At the DFT (PBEsol) level, the band of the O-H stretch of weakly hydrogen-bonded OH bonded to Si (one mode per cell) at the reacting site before the step O-Hf(C5H5)(OH)2* + H2O → O-Hf(OH)3* + CpH (earlier: HfCp(NMe2)3 binds at O-H and loses NMe2 as HNMe2, then H2O replaces the grafted group's NMe2 with OH, releasing HNMe2 (twice)) on OH-terminated α-cristobalite SiO₂(101) with 4.9 single Si-OH groups per nm² (cell covering 1.6 square nanometres) (remark: such values missed their lab check in r2SCAN+rVV10) shows a harmonic frequency ω of 3464 cm⁻¹.